DFT results

When a freestanding HfO2 membrane with (110) faces and 7 cation layers, derived from the tetragonal P42/nmc polymorph (Miller indices referred to a 3.6 × 3.6 × 5.2 Å cell, clean surface, symmetry-constrained) is calculated with r2SCAN on r2SCAN+rVV10 geometries (remark: not checked against measurements), the energy of the crystal that it was cut from relative to the bulk monoclinic (P21/c) phase is 147.5 meV per cation.